Calculated properties

Formula  Symmetry  System  Theory  Calculated band gap [eV]
AlCd₂CuTe₄  I4̄2m, #121  -  PBEsol  0.82
ReMoS₄  -  atomically thin sheet, both in-plane lattice constants changed by +3%  r2SCAN  0.00